First-principles data

* SeTeTi (No. 156): r²SCAN+rVV10 (remark: doubtful: it includes the strain energy of another functional's geometry) E_f -1.08 eV per atom
* Ge3Sb8Si3 (No. 6): LDA E_f 0.37 eV per atom